{"compound": "La3YGa4", "space_group": "#123", "system": "neutral Ga_{La} (8-fold site), supercell size: 32 atoms", "method": "DFT-HSE06", "density of states within about 0.4 eV of the Fermi energy [states/eV per atom]": 0.504}
{"compound": "Mg2Au3Ag4", "space_group": "#12", "system": "neutral Au_{Mg}, supercell size: 36 atoms", "method": "DFT-r2SCAN", "density of states within about 0.4 eV of the Fermi energy [states/eV per atom]": 0.261}
{"compound": "Hf4TaMo3Ge4", "space_group": "Pm", "method": "BEEF-vdW", "density of states within about 0.4 eV of the Fermi energy [states/eV per atom]": 0.376, "HfMoGe–HfTaGe mixing energy (Pnma endmembers as reference) [meV per atom]": -21.93}
{"compound": "YAgIn5", "space_group": "#123", "system": "Al_{In} (12-fold site), 10% Al doping", "method": "DFT (LDA)", "density of states within about 0.4 eV of the Fermi energy [states/eV per atom]": 0.417}